Formula & System & Functional & Remark & Optical effective mass for the same electron doping modeled by a rigid Fermi-level shift in the undoped host [m_0] & Unscreened plasma energy of the undoped host in the rigid-band approximation at the same electron concentration [eV] \\
\hline
cubic SrTiO3 (Pm-3m) doped with Ta on 3.7% of the Ti sites (6.2×10²⁰ cm⁻³) & neutral dopants in a periodic supercell, undoped r2SCAN lattice parameters, without SOC & LAK on r²SCAN geometries & the same calculation in HSE06 missed its lab check; forms that distort the whole host were lower & 0.748 & 1.07 \\